Q: What does MACE-MPA-0 (machine-learned potential) give for Ti2CoNiPt4Al4 [Cm]?
A: The shear modulus (Hill average) is 62.48 GPa, the Young's modulus (Hill average) is 167.5 GPa, the highest zone-centre vibration of the computed cell is 354.5 cm⁻¹, the energy of mixing from TiCoPt2Al2 and TiNiPt2Al2 in the Amm2 structure is -1.200 meV/atom, the Poisson's ratio (Hill average) is 0.341 and the longitudinal speed of sound in a polycrystal is 4.929 km/s.

Task: estimate the PET-OMAD-S (machine-learned potential) result for Hf6InGaN [P3m1].
Answer: shear modulus (Hill average) 51.37 GPa, Young's modulus (Hill average) 134.9 GPa, highest zone-centre vibration of the computed cell 517.1 cm⁻¹, energy of mixing from Hf6In2N and Hf6Ga2N in the P-3m1 structure 8.187 meV/atom, Poisson's ratio (Hill average) 0.313 and longitudinal speed of sound in a polycrystal 3.850 km/s

Q: What does MACE-MPA-0 (machine-learned potential) give for Fe5Ni7 [C2/m]?
A: The shear modulus (Hill average) is 79.17 GPa, the Young's modulus (Hill average) is 207.2 GPa, the Poisson's ratio (Hill average) is 0.308, the longitudinal speed of sound in a polycrystal is 5.842 km/s, the transverse speed of sound in a polycrystal is 3.074 km/s and the elastic Debye temperature is 454.8 K.

Q: What does EAM (force field) give for Ag4Al3 [R3]?
A: The shear modulus (Hill average) is 30.12 GPa, the Young's modulus (Hill average) is 82.66 GPa, the elastic constant C11 is 155.4 GPa, the elastic constant C12 is 87.88 GPa, the elastic constant C13 is 80.37 GPa and the elastic constant C33 is 161.6 GPa.

Task: estimate the MACE-MPA-0 (machine-learned potential) result for V2Fe3Pt3 [C222].
Answer: shear modulus (Hill average) 99.43 GPa, Young's modulus (Hill average) 255.0 GPa, highest zone-centre vibration of the computed cell 238.6 cm⁻¹, Poisson's ratio (Hill average) 0.282, longitudinal speed of sound in a polycrystal 5.020 km/s and transverse speed of sound in a polycrystal 2.765 km/s

Q: What does PET-OMAD-S (machine-learned potential) give for CuGa2Te4 [I-42m]?
A: The shear modulus (Hill average) is 15.19 GPa, the Young's modulus (Hill average) is 39.88 GPa, the elastic constant C11 is 52.61 GPa, the elastic constant C12 is 30.56 GPa, the elastic constant C13 is 28.17 GPa and the elastic constant C33 is 42.55 GPa.

Q: What does PET-OMat-S (machine-learned potential) give for ordered Ga1.5Al0.5NP [R3m]?
A: The shear modulus (Hill average) is 56.89 GPa, the Young's modulus (Hill average) is 143.2 GPa, the elastic constant C11 is 168.6 GPa, the elastic constant C12 is 51.06 GPa, the elastic constant C13 is 58.33 GPa and the elastic constant C33 is 227.8 GPa.

Q: What does PET-OMat-S (machine-learned potential) give for ordered Ta0.75Nb0.25Pt2 [Immm]?
A: The shear modulus (Hill average) is 71.28 GPa, the Young's modulus (Hill average) is 194.3 GPa, the highest zone-centre vibration of the computed cell is 191.4 cm⁻¹, the Poisson's ratio (Hill average) is 0.363, the longitudinal speed of sound in a polycrystal is 4.233 km/s and the transverse speed of sound in a polycrystal is 1.965 km/s.

Task: estimate the PET-OMat-S (machine-learned potential) result for MoGeSi [P4/nmm].
Answer: shear modulus (Hill average) 107.5 GPa, Young's modulus (Hill average) 263.8 GPa, elastic constant C11 274.2 GPa, elastic constant C12 127.8 GPa, elastic constant C13 76.37 GPa and elastic constant C33 337.2 GPa

Task: estimate the PET-OMat-S (machine-learned potential) result for Y8IrZn2 [C2/m].
Answer: shear modulus (Hill average) 17.61 GPa, Young's modulus (Hill average) 47.42 GPa, Poisson's ratio (Hill average) 0.346, longitudinal speed of sound in a polycrystal 3.576 km/s, transverse speed of sound in a polycrystal 1.733 km/s and elastic Debye temperature 194.2 K

Task: estimate the PET-OMat-S (machine-learned potential) result for CsRb4I5 [Immm].
Answer: shear modulus (Hill average) 4.40 GPa, Young's modulus (Hill average) 11.35 GPa, Poisson's ratio (Hill average) 0.290, longitudinal speed of sound in a polycrystal 2.092 km/s, transverse speed of sound in a polycrystal 1.138 km/s and elastic Debye temperature 99.87 K

Q: What does PET-MAD-S 1.6+D3(BJ) (machine-learned potential) give for Hf5SSe8Te [Cm]?
A: The shear modulus (Hill average) is 20.43 GPa, the Young's modulus (Hill average) is 50.14 GPa and the Poisson's ratio (Hill average) is 0.227.

Task: estimate the SevenNet-l3i5 (machine-learned potential) result for CsRbHCl [R3m].
Answer: shear modulus (Hill average) 6.29 GPa, Young's modulus (Hill average) 12.94 GPa, elastic constant C11 15.97 GPa, elastic constant C12 2.87 GPa, elastic constant C13 -0.12 GPa and elastic constant C33 7.64 GPa

Q: What does rVV10 give for NiV2F12 [P-1]?
A: The shear modulus (Hill average) is 17.07 GPa, the Young's modulus (Hill average) is 41.42 GPa, the largest spin moment on one atom is 1.681 μB and the Poisson's ratio (Hill average) is 0.213.

Task: estimate the Stillinger-Weber (force field) result for Cd2HgSeTe2 [I-4m2].
Answer: shear modulus (Hill average) 20.48 GPa, Young's modulus (Hill average) 53.46 GPa, Poisson's ratio (Hill average) 0.305, longitudinal speed of sound in a polycrystal 3.320 km/s, transverse speed of sound in a polycrystal 1.757 km/s and elastic Debye temperature 184.8 K

Q: What does PET-OMat-S+D3(BJ) (machine-learned potential) give for K2MgSnTe4 [I-42m]?
A: The shear modulus (Hill average) is 12.45 GPa, the Young's modulus (Hill average) is 31.13 GPa, the elastic constant C11 is 37.14 GPa, the elastic constant C12 is 13.99 GPa, the elastic constant C13 is 8.72 GPa and the elastic constant C33 is 50.05 GPa.

Task: estimate the PET-OMat-S (machine-learned potential) result for Ir4AgRh2 [Amm2].
Answer: shear modulus (Hill average) 120.3 GPa, Young's modulus (Hill average) 310.2 GPa, highest zone-centre vibration of the computed cell 210.7 cm⁻¹, energy of mixing from Ir4Rh3 and Ir4Ag3 in the I4/mmm structure 109.5 meV/atom, Poisson's ratio (Hill average) 0.289 and longitudinal speed of sound in a polycrystal 4.835 km/s

Q: What does PET-OMAD-S (machine-learned potential) give for YLu2Au5 [Amm2]?
A: The shear modulus (Hill average) is 40.42 GPa, the Young's modulus (Hill average) is 107.2 GPa, the highest zone-centre vibration of the computed cell is 170.7 cm⁻¹, the Poisson's ratio (Hill average) is 0.326, the longitudinal speed of sound in a polycrystal is 3.322 km/s and the transverse speed of sound in a polycrystal is 1.689 km/s.

Task: estimate the PET-OMat-S (machine-learned potential) result for MgAg3ZnGa [P21/m].
Answer: shear modulus (Hill average) 22.01 GPa, Young's modulus (Hill average) 59.81 GPa, Poisson's ratio (Hill average) 0.359, longitudinal speed of sound in a polycrystal 3.635 km/s, transverse speed of sound in a polycrystal 1.705 km/s and elastic Debye temperature 219.4 K

Q: What does SevenNet-0+D3(BJ) (machine-learned potential) give for Zn12Sb5As3O24 [P1]?
A: The shear modulus (Hill average) is 14.56 GPa, the Young's modulus (Hill average) is 35.67 GPa, the highest zone-centre vibration of the computed cell is 717.2 cm⁻¹, the energy of mixing from Zn3As2O6 and Zn3Sb2O6 in the P21/c structure is 3.510 meV/atom, the Poisson's ratio (Hill average) is 0.225 and the longitudinal speed of sound in a polycrystal is 2.910 km/s.

Q: What does PET-OMat-S (machine-learned potential) give for PtPS [P213]?
A: The shear modulus (Hill average) is 35.86 GPa, the Young's modulus (Hill average) is 97.83 GPa, the elastic constant C11 is 163.3 GPa, the elastic constant C12 is 98.28 GPa, the elastic constant C44 is 38.29 GPa and the Poisson's ratio (Hill average) is 0.364.

Task: estimate the PET-OMAD-S (machine-learned potential) result for Nb3Se [Pm-3n].
Answer: shear modulus (Hill average) 80.80 GPa, Young's modulus (Hill average) 207.4 GPa, elastic constant C11 279.8 GPa, elastic constant C12 99.87 GPa, elastic constant C44 75.21 GPa and highest zone-centre vibration of the computed cell 260.1 cm⁻¹

Task: estimate the SevenNet-l3i5 (machine-learned potential) result for Cr5MnRh6 [Cmmm] (remark: not the ground state).
Answer: shear modulus (Hill average) 76.29 GPa, Young's modulus (Hill average) 201.3 GPa, Poisson's ratio (Hill average) 0.320, longitudinal speed of sound in a polycrystal 5.452 km/s, transverse speed of sound in a polycrystal 2.807 km/s and elastic Debye temperature 394.7 K

Q: What does r2SCAN+D3(BJ) give for ordered GaTe0.5S0.5 [Cm]?
A: The shear modulus (Hill average) is 16.93 GPa, the Young's modulus (Hill average) is 42.55 GPa and the Poisson's ratio (Hill average) is 0.257.

Task: estimate the HSE result for NaLi2AgI4 [Aem2].
Answer: shear modulus (Hill average) 4.22 GPa, Young's modulus (Hill average) 11.62 GPa, Poisson's ratio (Hill average) 0.377, longitudinal speed of sound in a polycrystal 2.398 km/s, transverse speed of sound in a polycrystal 1.065 km/s and elastic Debye temperature 107.9 K

Task: estimate the MACE-MPA-0 (machine-learned potential) result for HfAgZn [P-62m].
Answer: shear modulus (Hill average) 41.54 GPa, Young's modulus (Hill average) 110.8 GPa, elastic constant C11 180.1 GPa, elastic constant C12 89.41 GPa, elastic constant C13 83.90 GPa and elastic constant C33 135.1 GPa

Task: estimate the PET-MAD-S 1.6 (machine-learned potential) result for ZrTiZnGa [I-4m2].
Answer: shear modulus (Hill average) 53.92 GPa, Young's modulus (Hill average) 138.2 GPa, elastic constant C11 166.6 GPa, elastic constant C12 65.53 GPa, elastic constant C13 78.66 GPa and elastic constant C33 170.1 GPa

Task: estimate the MACE-MPA-0+D3(BJ) (machine-learned potential) result for ordered Al0.25In0.75O [Amm2].
Answer: shear modulus (Hill average) 24.55 GPa, Young's modulus (Hill average) 67.42 GPa, highest zone-centre vibration of the computed cell 566.7 cm⁻¹, energy of mixing from InO and AlO in the I4/mmm structure -8.159 meV/atom, Poisson's ratio (Hill average) 0.373 and longitudinal speed of sound in a polycrystal 4.780 km/s

Task: estimate the GGA-PBEsol result for SrCaCuN [Cmcm].
Answer: shear modulus (Hill average) 29.84 GPa, Young's modulus (Hill average) 74.35 GPa, Poisson's ratio (Hill average) 0.246, longitudinal speed of sound in a polycrystal 4.633 km/s, transverse speed of sound in a polycrystal 2.690 km/s and elastic Debye temperature 323.9 K

Q: What does HSE give for K2Ag2ZrTe4 [C222]?
A: The shear modulus (Hill average) is 5.58 GPa, the Young's modulus (Hill average) is 15.19 GPa, the Poisson's ratio (Hill average) is 0.361, the longitudinal speed of sound in a polycrystal is 2.320 km/s, the transverse speed of sound in a polycrystal is 1.083 km/s and the elastic Debye temperature is 111.3 K.

Task: estimate the GGA-PBEsol result for scheelite-type YVO4 [I41/a].
Answer: shear modulus (Hill average) 60.68 GPa, Young's modulus (Hill average) 160.9 GPa, elastic constant C11 250.2 GPa, elastic constant C12 127.2 GPa, elastic constant C13 103.8 GPa and elastic constant C33 221.6 GPa
When YVO4 (I41/amd) is measured, the Young's modulus is 133 GPa.

Task: estimate the PET-MAD-S 1.6 (machine-learned potential) result for CsPbI2Cl [Pmn21].
Answer: shear modulus (Hill average) 7.12 GPa, Young's modulus (Hill average) 18.40 GPa, highest zone-centre vibration of the computed cell 188.9 cm⁻¹, energy of mixing from CsPbI3 and CsPbCl3 in the Pnma structure 9.874 meV/atom, Poisson's ratio (Hill average) 0.293 and longitudinal speed of sound in a polycrystal 2.211 km/s